Calculated properties

Task: estimate the r2SCAN meta-GGA result for CaMg5Se6 [C2/m, monoclinic] (+0.5% biaxial strain in the (100) plane).
Answer: elastic strain energy 0.449 meV atom⁻¹ and average in-plane stress (tensile positive) 0.664 GPa

Q: What does PBEsol on HSE06 bands + SOC give for NaCl-type magnesium selenide?
A: The μ_n (directional avg., T = 300 K) is 142.6 cm2/V·s, the mean μ_e in the strained plane at room temperature is 142.6 cm2/V·s, the μ_n (300 K, normal to strain plane) is 142.6 cm2/V·s, the orientation-averaged mobility of holes at room temperature is 22.67 cm2/V·s, the mean in-plane hole mobility at room temperature (plane of strain) is 22.67 cm2/V·s and the out-of-plane hole mobility at room temperature (normal to the strain plane) is 22.67 cm2/V·s.

Task: estimate the PET-OMat-S+D3(BJ) (machine-learned potential) result for MgP2 [Pna21, orthorhombic].
Answer: mean atomic volume 22.5 A^3/atom

Task: estimate the GGA-PBEsol result for SrMg5Te6 [C2/m, monoclinic].
Answer: enthalpy of formation -0.96 eV/atom

Task: estimate the SevenNet-l3i5+D3(BJ) (machine-learned potential) result for Zn2SnSiO6 [R3, rhombohedral].
Answer: bulk elastic modulus 207 GPa

Task: estimate the DFT-LDA result for MgYCu2Si2 [P-3m1].
Answer: density of states within about 0.2 eV of the Fermi energy 0.348 states/eV per atom

Q: What does WC give for K2Na2SnO4 [C2/m, monoclinic]?
A: The calculated E_g^dir is 1.271 eV.

Q: What does HISS give for Bi3AsSe6 [R3m, rhombohedral] (+1% biaxial strain in the (0001) plane)?
A: The calculated E_g^dir is 0.618 eV.

Task: estimate the r2SCAN meta-GGA result for PdCuSb2 [P-3m1, trigonal].
Answer: mean atomic volume 20.1 A^3/atom

Task: estimate the HSEsol+SOC result for NaGeSb [P63mc].
Answer: mean atomic volume 27.2 A^3/atom

Q: What does GGA-PBEsol give for IrAgCu2Al4 [P3m1]?
A: The mean atomic volume is 14.9 A^3/atom.

Q: What does DFT-LDA give for Mg2HgSTe2 [Imm2, orthorhombic]?
A: The enthalpy of formation is -0.72 eV/atom.

Q: What does HSE06 hybrid DFT give for Cs2TeCl4I2 [I4/mmm, tetragonal] (at 1.5 GPa)?
A: The calculated VBM–CBM gap is 2.11 eV.

Q: What does rVV10 give for V3MoS5Se3 [P3m1, trigonal] (remark: without LO-TO splitting)?
A: The maximum zone-center phonon frequency (no LO-TO splitting) is 429 cm^-1.

Q: What does r2SCAN meta-GGA give for Co5Al2In [I4/mmm, tetragonal]?
A: The density of states within about 0.4 eV of the Fermi energy is 0.470 states/eV per atom, the spin polarization around the Fermi energy is -16.98 %, the highest zone-center phonon frequency of the computed cell is 349.3 cm^-1 and the maximum local spin moment is 2.192 μ_B.

Task: estimate the GW (G0W0@r2SCAN) result for ScSbO4 [Cmmm, orthorhombic].
Answer: calculated VBM–CBM gap 3.78 eV

Task: estimate the MACE-MPA-0+D3(BJ) (machine-learned potential) result for Zn5OSe4 [I-4m2, tetragonal].
Answer: bulk elastic modulus 71 GPa

Q: What does HSE06 hybrid DFT give for BaZnBO3F [P-6, hexagonal] (+3% biaxial strain in the (11-20) plane, other dimensions held)?
A: The calculated E_g^dir is 5.821 eV.

Task: estimate the SCAN+rVV10 result for CSi3 [Cmcm].
Answer: mean atomic volume 14.8 A^3/atom

Task: estimate the GGA-PBEsol result for KNa2Sb [Fm-3m, cubic] (+1.6% biaxial strain in the (001) plane).
Answer: elastic strain energy 1.291 meV atom⁻¹ and average in-plane stress (tensile positive) 0.534 GPa

Q: What does PET-OMAD-S (machine-learned potential) give for zinc blende ZnO (+2.4% uniaxial strain along [001])?
A: The elastic strain energy is 1.251 meV atom⁻¹ and the stress along the uniaxial loading direction (positive for tension) is 1.478 GPa.

Task: estimate the SOGGA result for Ti2Cr [Cmcm, orthorhombic] (-1.5% biaxial strain in the (001) plane, other dimensions held).
Answer: density of states within about 0.2 eV of the Fermi energy 1.385 states/eV per atom, elastic strain energy 6.793 meV atom⁻¹ and average in-plane stress (tensile positive) -5.109 GPa

Q: What does DFT-LDA give for BaRaPd2O6 [P3m1, trigonal]?
A: The effective mass of electrons is 1.33 m_e.

Task: estimate the AM05 result for W2Co3Cu [R-3m, rhombohedral] (on the lattice of Nb2Co3Cu).
Answer: total magnetic moment per atom 0.27 Bohr magnetons per atom